1. La4In2N (I4/mmm, #139): r²SCAN+rVV10 formation energy -0.82 eV/atom
2. PbZn11Mo12O48 (C2, #5): hybrid DFT (HSE06) formation energy -1.77 eV/atom
3. Tb5Ge3C (P-31m), no spin: DFT (r2SCAN) formation energy -0.85 eV/atom
4. InGaSnO5 (Pnma, #62): hybrid DFT (HSE06) formation energy -1.66 eV/atom
5. CCl2F2 (CFC-12) (Fdd2, #43): r²SCAN+rVV10 formation energy -1.15 eV/atom
6. BeCdGe2P4 (I-4, #82): DFT (r2SCAN) formation energy -0.21 eV/atom
7. WSi15C16 (Cm, #8): DFT (r2SCAN) formation energy -0.16 eV/atom
8. Ag8In2Sn (C2/m, #12): DFT (r2SCAN) formation energy -0.01 eV/atom
9. CuGa3P2Se2 (P-4m2, #115): DFT (r2SCAN) formation energy -0.54 eV/atom
10. Mn4FeGa (Cmmm, #65): DFT (r2SCAN) formation energy -0.11 eV/atom
11. HgCdSbCl (Pmma): r²SCAN+rVV10 formation energy -0.49 eV/atom
12. La2PbHO (P4/nmm, #129): r²SCAN+rVV10 formation energy -1.81 eV/atom
13. In4Sb3As (I-42m, #121): HSEsol formation energy -0.23 eV/atom
14. DyNiSi2 (Cmcm, #63): DFT (r2SCAN) formation energy -0.89 eV/atom
15. CdAlSbTe (Pmn21, #31): DFT (r2SCAN) formation energy -0.41 eV/atom
16. ZnC2Se2O6F6 (R-3): HSE06+D3 formation energy -1.15 eV/atom
17. Sc5Sb3S (P63/mcm, #193): DFT (r2SCAN) formation energy -1.28 eV/atom
18. Si2Te (P-1): r²SCAN+D4 formation energy 0.21 eV/atom
19. Sc5C2Br9 (P-1, #2): DFT (r2SCAN) formation energy -1.62 eV/atom
20. LiAlSe2 (Pna21): r²SCAN+rVV10 formation energy -1.25 eV/atom
21. gamma′-Ni3Ga: OFR2 formation energy -0.29 eV/atom
22. Tl24Hg7BeBr40 (I-4m2): HSEsol formation energy -0.79 eV/atom
23. Cu2NiSnO4 (P2/m, #10): DFT (r2SCAN) formation energy -1.16 eV/atom
24. Nd2Ru2O7 (Fd-3m), no spin: DFT (r2SCAN) formation energy -2.28 eV/atom